DFT results

MoCr (Pm-3m); HSE06 (remark: doubtful: it includes the strain energy of another functional's geometry); E_f: 0.53 eV atom⁻¹
Rh5Ge3 (#55); r2SCAN+D3(BJ)-ATM (remark: doubtful: it includes the strain energy of another functional's geometry); E_f: -0.49 eV atom⁻¹
Cd4HgSe2Te3 (#160); SG4 (remark: doubtful: it includes the strain energy of another functional's geometry); E_f: -0.34 eV atom⁻¹
BaBiCuS3 (#63); GGA-PBEsol; E_f: -0.98 eV atom⁻¹